r2SCAN+rVV10 gives HCl on clean anatase TiO2(001) (adsorbed as the whole molecule, 0.78 per square nanometre) (remark: the real surface's reconstruction is left out; at best metastable, as a reacted form is lower in r2SCAN+rVV10; a bond of the surface opens) a shortest bond from adsorbate Cl to surface Ti of 2.62 Å and a largest change in Cl-H bond length on adsorption of 0.014 Å.